DFT results

According to r2SCAN meta-GGA, Ir (fcc) sigma-3 (112)[1$\bar{1}$0] symmetric tilt grain boundary containing Mg (lowest-energy site, one solute atom per 0.72 nm²) has a nearest Ir neighbor distance of the Mg solute of 2.69 Å, a Mg solute charge from Bader analysis of 1.64 e and a Mg solute Voronoi volume of 14.4 Å³.